DFT results

crystal & space group & case & theory & remark & result \\
\hline
Lu & P63/mmc & - & PBE & - & DOS within ~0.2 eV of E_F 1.717 states/eV per atom; average Fermi velocity 2.925 10⁵ m/s \\
Zr3WRu2Si3 & Amm2 & - & PBEsol & - & cell length a 3.498 Å; length of lattice vector b 11.78 Å; c 6.912 Å \\
InGa3P3As & P3m1 & neutral vacancy on the As sublattice, supercell size: 32 atoms & LDA & doubtful & total magnetization of the cell 0.000 μB; maximum site-projected spin moment 0.000 μB \\
GaAlAsSb & P3m1 & (11-20) surface, 4.2 Å film & LAK & - & EA 3.61 eV \\